DFT results

We ran transition-state theory on rev-vdW-DF2//r²SCAN+rVV10 on the etch step (*O)3SiF + PF5(g) → (*O)2SiF2 + *OPF4 (PF5 breaking the Si-O back bond) on a-SiO₂ (4.1 OH/nm²) (Si site with initial bond lengths Si-F 1.58 Å and Si-O 1.60, 1.61, 1.63 Å, breaking the 1.60 Å bond, 1.45 nm² cell) (remark: r2SCAN+rVV10 missed its lab check on barriers; one patch of a glass that a learned potential made; one site of one small amorphous model; the reference surface relaxed to a lower form; the surface is metastable, as it has a lower form) and found that its log10 of the rate of passage through the TS in s⁻¹ per free site from the gas-phase reactant at 1 Torr and 25 °C is -15.5, its log10 of the rate of passage through the TS in s⁻¹ per free site from the gas-phase reactant at 1 Torr and 250 °C is -9.0, its log10 of the rate of passage through the TS in s⁻¹ per free site from the gas-phase reactant at 1 Torr and 600 °C is -5.4, its log10 of the rate constant in s⁻¹ for reaction from the adsorbed state at 25 °C is -10.0, its log10 of the rate constant in s⁻¹ for reaction from the adsorbed state at 250 °C is -1.3 and its log10 of the rate constant in s⁻¹ for reaction from the adsorbed state at 600 °C is 3.4.